With r2SCAN+rVV10, we obtain for Hg2H3F3O2 (P2_1) a volume of 11.7 Å³/atom.